{"compound": "ordered Rb0.5Na0.5AgSe", "space_group": "P-3m1, No. 164", "method": "PBEsol+D3(BJ)", "volume [Å³ per atom]": 23.0}